Computed values

* SnO (space group Pmn21): r2SCAN+rVV10 calculated energy gap 1.7 eV [experimental value: SnO (P4/nmm): band gap 0.7 eV (indirect, approximate)]
* MoTi₃NbN₅ (space group I4mm): PET-OMat-S (machine-learned potential) E_form -1.3 eV per atom
* NbW₂CN₂ (space group Cm), ε_biax = +0.75% in the (001) plane: PET-MAD-S 1.6 (machine-learned potential) energy difference ΔE with respect to the unstrained lattice 1.876 meV per atom, direction-averaged in-plane stress σip (positive for tension) 3.848 GPa
* CdGeSi₂O₇ (space group C2): HSE06@PBE calculated energy gap 4.9 eV